Simulation summary

According to PBEsol, SiGe₂N₄ (Imma) has a ΔH_mix relative to Si₃N₄ (Fd3̄m) and Ge₃N₄ (Fd3̄m) of -2.068 meV atom⁻¹. According to PET-OMat-S+D3(BJ) (machine-learned potential), spinel Si₂GeN₄ has a ΔH_mix relative to Si₃N₄ (Fd3̄m) and Ge₃N₄ (Fd3̄m) of -51.36 meV atom⁻¹. According to revPBE+D3, SiGe5N8 (R-3m) (remark: doubtful: it includes the strain energy of another functional's geometry) has a ΔH_mix relative to Si₃N₄ (Fd3̄m) and Ge₃N₄ (Fd3̄m) of 3.287 meV atom⁻¹.